orthorhombic germanium disulfide [Fdd2] / r2SCAN+rVV10 / shear modulus 14.5 GPa / Young's modulus 35.9 GPa / Poisson ratio 0.24 / density 2.99 g/cm³ / hydrostatic bulk modulus 20.1 GPa / universal anisotropy index 2.0 [measured: density = 2.94 g/cm³ (orthorhombic, 287 K); GeS2 (amorphous): shear modulus = 6.06 GPa (glass, listed for glass transition range), Young's modulus = 20 GPa, bulk modulus = 13.5 GPa]
Mg5In6Ga [Immm] / r2SCAN / shear modulus 17.3 GPa / Young's modulus 46.3 GPa / Poisson ratio 0.34 / density 5.40 g/cm³ / hydrostatic bulk modulus 47.7 GPa / universal anisotropy index 0.15